Calculated properties

Crystal; Symmetry; System; Functional; Remark; Result
GaN(10-10), with one NH2 on each top Ga and one H on each top N, after adsorbing 4.1 HF per nm²; -; removal of one surface atom as GaF3(g), 0.99 nm² cell; rev-vdW-DF2//r²SCAN+rVV10; "not checked against measurements; an upper bound"; removal energy at the easiest site found, with any ligands taken from the surface 5.03 eV
Cu; Fm-3m, no. 225; pair of substitutional manganese (replacing copper) and interstitial oxygen atoms, cell with 108 lattice sites, defect–defect distance 1.85 Å, 3 bridging host atoms, O 3-fold coordinated to Cu; PBEsol on rescaled r²SCAN geometries; not checked against measurements; binding energy (positive for attraction) 0.195 eV
Ni(CO)4* → Ni(CO)3* + CO* over NiAl(110) terminated by Al and Ni, CO precoverage 4.3 nm⁻²; -; simulation cell of 0.94 nm² in the surface plane; rev-vdW-DF2; "this method missed its lab check on clean surfaces' barriers; any barrier to entering the layer is left out"; transition-state energy relative to the gas-phase reactant -1.40 eV
Zn2SnO4 (P4122) with Mo on 6.25% of the Zn sites (1.5×10²¹ cm⁻³); -; periodic array of neutral dopants, site beside 6 O, at the undoped r2SCAN lattice; r²SCAN; not checked against measurements; "mean stress-free linear lattice strain 0.525 %; lattice strain Δc/c₀ at zero stress 0.582 %; linear strain transverse to c on releasing the cell constraint 0.496 %; linear lattice dilation per unit dopant density 3.40 Å³; calculated ΔEg from dopant-induced strain only -0.067 eV"